First-principles data

Task: estimate the rev-vdW-DF2 result for the reaction CH3OH* → CH3* + OH* on Ru(10-15) precovered with 1.8 (Cp) per nm² (surface cell area 1.69 nm²) (remark: this method missed its lab check on clean surfaces' barriers).
Answer: activation barrier from the adsorbed reactant 1.44 eV, reverse activation barrier from the separately adsorbed products 3.12 eV and energy of the transition state relative to the gas-phase reactant 0.62 eV

Q: What does RPBE//rev-vdW-DF2 give for the bond scission of adsorbed CH3C(CH2)OH that gives CH3C(CH)OH* and H* on iridium (100)?
A: The activation barrier from the adsorbed reactant is 0.41 eV and the energy of the transition state relative to the gas-phase reactant is -0.20 eV.